DFT results

Q: What does r2SCAN+rVV10 give for fluorinated monoclinic ZrO2(001), with 7.5 bridging F per nm², after adsorbing 1.9 HF per nm² (1.07 nm² cell) (remark: from a provisional projection)?
A: The mean ICOHP of the intact back bonds to Zr before the modification (surface O bonded to 1 H of the added atoms) is -6.77 eV and the mean ICOHP of the intact back bonds to Zr after the modification (surface O bonded to 1 H of the added atoms) is -4.42 eV.